According to PBEsol on HSE06 geometries, the C-C pair (C_i–C_i) in 4H-silicon carbide (4H polytype, charge +1, spin 1/2, about Cs symmetry, nucleus: C with 1 C at 1.39 Å and 3 Si at 1.88 to 1.89 Å, 1.39 Å from the atom with the most spin) has an A_iso(¹³C) of 0.35 MHz, a dipolar ¹³C hyperfine coupling constant T (A∥ = a_iso + 2T) of 9.78 MHz and a net spin within the atom's Voronoi cell of 0.091 electrons.